## monoclinic HfO2 (space group P21/c), vacancy–carbon complex (V_O–C_O), charge state -2, at the O site coordinated by 4 Hf at 2.14–2.25 Å
r2SCAN results
Bader charge of Hf (one atom 1.7 Å from the defect's centre): 2.30 e
Bader charge of Hf (one atom 1.8 Å from the defect's centre): 2.33 e
Bader charge of O (one atom 2.8 Å from the defect's centre): -1.32 e
Bader charge of Hf (one atom 2.8 Å from the defect's centre): 2.00 e
Bader charge of Hf (one atom 2.9 Å from the defect's centre): 2.50 e
Bader charge of O (one atom 2.9 Å from the defect's centre, the lower in value of 2 sorts there): -1.38 e